DFT results

Crystal; Symmetry; System; Functional; Remark; Result
Co6Mo7; R-3m; +4.5% strain along the [1-100] axis, no transverse cell relaxation; r²SCAN; -; "avg. NN distance rNN 2.475 Å; shortest Co nearest-neighbour distance 2.337 Å; largest Co–ligand distance in the first coordination shell 2.977 Å"
Sr2Ca2SiGe; P-4m2; under an applied pressure of 1.5 GPa; DFT-LDA; -; calculated bandgap energy 0.57 eV
WSSe; P3m1; P3m1 ordered phase, 20% dissimilar pairs; rev-vdW-DF2; -; average volume per atom 19.3 Å³ per atom
C10H6Se2; P-1; in the C10H6S2 lattice; r2SCAN+D3(BJ)+SOC; -; direction-averaged hole mass mh (harmonic mean) 2.138 mₑ
VCoGe; I4mm; -; r²SCAN; without LO-TO splitting; highest optical phonon frequency at Γ 301 cm^-1
U2NiHgSn2; P-6m2; -; PET-OMat-S (machine-learned potential); -; formation enthalpy -0.01 eV/atom
Zn2Sb2O7; C2/m; +2.4% strain along the [001] axis, no transverse cell relaxation; GGA-PBEsol; -; "direction-averaged hole mass mh (harmonic mean) 2.752 mₑ; strain energy 1.495 meV/atom; axial stress under uniaxial loading (tensile positive) 1.732 GPa"
LiAgIn2Se4; I-4; +1% biaxial strain in the (100) plane; HSE; -; "lattice parameter c 11.90 Å; D_calc 4.983 g/cm³; avg. NN distance rNN 2.596 Å; shortest In nearest-neighbour distance 2.602 Å; largest In–ligand distance in the first coordination shell 2.606 Å; lattice strain perpendicular to the (100) planes -1.312 %"